Computed values

YWN3 in Ama2, (100) surface, ending in YWN3 over YWN3, from the bulk band edges by DFT (r2SCAN) => VBM depth below vacuum 4.77 eV
F6MgSnZn in P312, (10-11) slab, top layer F, then F and Mg, from the bulk band edges by hybrid DFT (HSE06) => VBM depth below vacuum 7.46 eV
infinite-layer CaCuO2, (100) slab, top layer CaO, then CuO, from the bulk band edges by hybrid DFT (HSE06) => VBM depth below vacuum 4.57 eV
NiHfF6 in Fm-3m, (100) surface, ending in half a plane of F over NiHfF4, from the bulk band edges by r2SCAN+U => VBM depth below vacuum 9.37 eV
AlInO4Zn in Cmcm, (001) slab, top layer half a plane of In, then O, from the bulk band edges by hybrid DFT (HSE06) => VBM depth below vacuum 6.71 eV
CrO2F2 in P21/c, (001) surface, ending in F over O, from the bulk band edges by r2SCAN+rVV10 => VBM depth below vacuum 9.20 eV
CaMoO4 in C2/m, (010) surface, ending in 2 O (out of 6 O) over Ca, half a plane of Mo, 4 O (out of 6 O) and Ca2Mo2O4, from the bulk band edges by hybrid DFT (HSE06) => VBM depth below vacuum 7.89 eV
Ca3MnNiO6 in R-3c, (02-21) slab, top layer O, then CaNiO (out of CaNiO2) and O, from the bulk band edges by r2SCAN+U => VBM depth below vacuum 5.61 eV
Mn(H2PO4)2·2H2O in P21/c, (100) slab, top layer half a plane of O, then H, from the bulk band edges by hybrid DFT (HSE06) => VBM depth below vacuum 7.89 eV
S3Y2 in Pnma, (101) slab, top layer S, then S and YS, from the bulk band edges by DFT (r2SCAN) => VBM depth below vacuum 6.18 eV
CrCuS4Zr in Imma, (001) slab, top layer 2 S, then 2 Zr, from the bulk band edges by DFT (r2SCAN) => VBM depth below vacuum 5.37 eV
BaBi2S4 in Cmcm, (001) slab, top layer S, then Bi, from the bulk band edges by r2SCAN+rVV10 => VBM depth below vacuum 5.76 eV
AgAsIn2Te2 in I-4m2, (001) slab, top layer half a plane of Ag, then Te, from the bulk band edges by r2SCAN+rVV10 => VBM depth below vacuum 4.85 eV
Mg2ZnO3 in P-3m1, (10-11) surface, ending in half a plane of Zn over O, from the bulk band edges by hybrid DFT (HSE06) => VBM depth below vacuum 5.97 eV
C20H28N8Na2NiO6 in P-1, (001) surface, ending in N (out of CN) over half a plane of H, C (out of CN), half a plane of H, C, N (out of CN), half a plane of H, H, C, N, C (out of CN) and H, from the bulk band edges by r2SCAN+rVV10 => VBM depth below vacuum 5.10 eV
IrSiTe in P21/c, (001) slab, top layer Te, then Si, from the bulk band edges by DFT (r2SCAN) => VBM depth below vacuum 5.26 eV
Mn2Nb2O7 in C2/m, (021) slab, top layer O, then O, from the bulk band edges by hybrid DFT (HSE06) => VBM depth below vacuum 7.71 eV
chalcopyrite CuGaS2 in I-42d, (102) slab, top layer CuGaS2, then CuGaS2, from the bulk band edges by DFT (r2SCAN) => VBM depth below vacuum 5.31 eV
tetragonal Ruddlesden-Popper Hf2O7Sr3, (001) slab, top layer O, then Sr, from the bulk band edges by hybrid DFT (HSE06) => VBM depth below vacuum 5.27 eV
O6Ti2Zr in Cm, (010) slab, top layer O6Ti2Zr, then O6Ti2Zr, from the bulk band edges by hybrid DFT (HSE06) => VBM depth below vacuum 7.76 eV
orthorhombic CaO6Ta2, (201) slab, top layer 2 O, then 2 O and Ca, from the bulk band edges by hybrid DFT (HSE06) => VBM depth below vacuum 7.55 eV
ClO4TmW in P-1, (110) slab, top layer O, then Cl and W, from the bulk band edges by hybrid DFT (HSE06) (remark: 4f levels left out) => VBM depth below vacuum 9.17 eV
BaF4OTi in Pbcm, (010) slab, top layer 3 F, then Ba, from the bulk band edges by hybrid DFT (HSE06) => VBM depth below vacuum 7.60 eV
Cl8Mn3Na2 in R-3m, (10-11) slab, top layer Cl, then Cl and 2 Mn, from the bulk band edges by r2SCAN+U => VBM depth below vacuum 7.13 eV